Simulation summary

C14H12F2N2O3 [P-1] by r²SCAN+rVV10 => m*_h (14° off [1−10]) 9.5 m_e
La9In2Sn [P4/mmm] by r²SCAN => ⟨V_Bader⟩(La) 29.7 Å³, ⟨V_Bader⟩(In) 41.2 Å³, ⟨V_Bader⟩(Sn) 41.8 Å³